Simulation summary

Mg2Pb2Li2O5 in P-3m1 by GGA-PBE → density 6.888 g/cm³, mean distance to the nearest neighbour 2.226 Å, lattice constant a 3.310 Å, lattice constant c 14.15 Å, mean distance from the Pb site to its 6 nearest neighbours 2.574 Å